First-principles data

Q: What does DFT (r2SCAN) give for Ti4C2BiS [#187]?
A: The states at the Fermi level is 0.45 per eV per atom.

Q: What does r²SCAN+rVV10 give for Ba2Rh3PdBi4 [#115]?
A: The states at the Fermi level is 0.63 per eV per atom.

Task: estimate the DFT (r2SCAN) result for Ba2Cu2Al3 [#12].
Answer: states at the Fermi level 0.44 per eV per atom

Q: What does r²SCAN+rVV10 give for BiCuSnTe3 [P21/m]?
A: The states at the Fermi level is 0.27 per eV per atom.

Q: What does DFT (r2SCAN) give for NbNiAl [#74]?
A: The states at the Fermi level is 0.53 per eV per atom.

Task: estimate the DFT (r2SCAN) result for Pt4Cu7Au [P-3m1].
Answer: states at the Fermi level 0.35 per eV per atom

Task: estimate the DFT (r2SCAN) result for Bi2AuO5 [#130].
Answer: states at the Fermi level 0.44 per eV per atom

Task: estimate the DFT (r2SCAN) result for Nb2RuTe4 [#12].
Answer: states at the Fermi level 0.38 per eV per atom

Q: What does r²SCAN+rVV10 give for La8Ir3PdTe4 [#166]?
A: The states at the Fermi level is 0.80 per eV per atom.

Task: estimate the DFT (r2SCAN) result for ZnMnSnS4 [#74].
Answer: states at the Fermi level 0.056 per eV per atom

Q: What does DFT (r2SCAN) give for TlCuScS3 [#11]?
A: The states at the Fermi level is 0.44 per eV per atom.

Q: What does r²SCAN+rVV10 give for Ca4Rh [#64]?
A: The states at the Fermi level is 0.61 per eV per atom.